underdense amorphous InGaZnO4 of density 5.53 g/cm³, O atom (bonded to 2 In, 1 Ga and 1 Zn; 3.40 Å from the defect) at interstitial H (charge +1; as a hydroxyl; nearest metals Ga at 2.3 Å, In at 2.8 Å, In at 2.9 Å, In at 3.2 Å and In at 3.3 Å) | HSE06 on r2SCAN geometries (remark: such values missed their lab check; a learned potential made the glass) | C_Q (e²qQ/h) of ¹⁷O 4.05 MHz
α-quartz SiO2 [P3221], interstitial Ir, in its lowest form at each charge | r2SCAN meta-GGA (remark: the supercell may bias an open shell's anisotropy; not checked against measurements) | lowest diagonal component of the elastic dipole tensor in its principal axes, for charge state +2 and a Fermi level at the valence band edge (positive if it swells the crystal) -2.9 eV | intermediate principal value of the elastic dipole tensor (positive = expansive) for charge state +2, Fermi level at the VBM 4.1 eV | maximum eigenvalue of the elastic dipole tensor Pij for q = +2 and EF = E_VBM (positive = expansive) 6.6 eV
wurtzite BeO, Si atom occupying a Be lattice site, defect charge +2, conc. 1E20 cm-3, w/o free-carrier scattering, directional avg. | PBEsol (partly with r2SCAN force constants) + T-matrix and Boltzmann transport (remark: the same calculation in r2SCAN missed its lab check on dopants that give free carriers; the defect's scattering is probably a little low; the force constants are rough) | drop in κ_lat at T = 300 K 45 % | 1/κ_defective − 1/κ_pristine at 300 K 2.2 m K/kW
a-Si4O5N2, reaction Si-O + HF → Si-F + H-O of one molecule with one Si-O bond, at a representative 1.59 Å Si–O bond, attacked Si coordinated by 4 O, leaving O by 2 Si, Si–O–Si angle 128°, before adsorption of the molecule | r2SCAN+rVV10 (remark: a learned potential made the glass) | Bader charge on the attacked Si atom 3.27 e | partial charge (Bader) on the leaving O -1.64 e
hydroxylated α-Al2O3(0001) (15.3 μ-OH nm⁻²) after adsorbing 4.4 HF nm⁻², reaction HF(g) → HF(surface, split or whole), 1.37 nm² slab cell | HSE06//r2SCAN+rVV10 (remark: not checked against measurements; a rebuilt layer, which a real surface needn't reach) | mean ΔE_rxn from zero up to this coverage -1.19 eV | average reaction energy from 2.9 per nm² to this coverage -1.16 eV
H-passivated Si(111) (initially one H per top-layer Si) with HF added at a coverage of 5.2 nm⁻², recoil ejection of SiF3 from the surface, center-of-mass impulse on SiF3 along the outward normal, with its Si atom 1.13 Å below the highest atom and 1 Si-Si bond to the substrate, cell area 1.15 nm², T = 0 K | r2SCAN+rVV10 on r2SCAN geometries (remark: the same calculation in r2SCAN missed its lab check on differences between elements' cohesive energies) | E_removal (neutral SiF3 to infinite separation, unrelaxed) 3.54 eV
decomposition of adsorbed MoO(C2H4)Cl3 to adsorbed MoOCl3 and adsorbed C2H4 on the Mo(110) surface | harmonic transition-state theory on r2SCAN+rVV10//rev-vdW-DF2 (remark: the same calculation in rev-vdW-DF2 missed its lab check on barriers; only an estimate, as no saddle converged) | log10(kf/s⁻¹) at 200 °C 0.5 | log10(kf/s⁻¹) at 300 °C 3.0 | log10(kf/s⁻¹) at 400 °C 4.7 | log10 kb (s⁻¹ per site, unit coverages) at 300 °C -5.6
CCHCHCHCC on tetragonal WSi2(112) with Si termination | rev-vdW-DF2 | minimum adsorbate–surface C–Si distance 1.86 angstrom | minimum adsorbate–surface C–W distance 2.29 angstrom | d_max(C-C) within the adsorbate 1.52 angstrom | C–H bond distance in the adsorbate 1.10 angstrom
InP (110) surface [F-43m, #216], relaxed 1×1 slab, In–P-terminated on both sides, thickness 18.8 Å, interlayer spacing 2.09 Å at the cleavage plane | r2SCAN meta-GGA (remark: may be a surface state) | ionisation potential (vacuum level minus highest occupied level) 5.39 eV
gaseous NHtBu⁺, singlet, rearranged, cation of: tert-butylaminyl radical | ωB97X-D3(BJ) | zero-point energy EZP 3.780 eV
single Pt atom on suspended h-BN monolayer with a tetravacancy centred on one N whose 6 edge atoms are each terminated by one H, activated state for permeation through the membrane | r2SCAN+rVV10 | vertical distance from the sheet midplane 0.13 angstrom | Bader charge of Pt -0.16 e | Hirshfeld magnetic moment of Pt 0.00 Bohr magnetons | net spin moment 0 Bohr magnetons | r_min(Pt–N) 2.05 angstrom | E_def(sheet) 1.11 eV
H3PO4-mediated Hf–O bond scission in the HfO2 model cluster Hf(OH)3-OHf(OH)3 in water, 3 extra explicit H2O, [etchant] = 1 M, incoming ligand coordinates to the metal first | ωB97M-V/C-PCM//B3LYP-D4 (remark: this method missed its lab check; the change with temperature is unreliable; a lower path may exist; the metal has fewer neighbors than in many solids, so may react far more easily than its film; the metal may hold too few waters; ωB97M-V's barriers on metals are below measured ones; forms with a further bridge, which can be much lower, were left out) | log10 k (Eyring, per bond, k in s⁻¹, 80 °C, 1 M etchant) 2.4 | log10 k (Eyring, per bond, k in s⁻¹, 160 °C, 1 M etchant) 4.4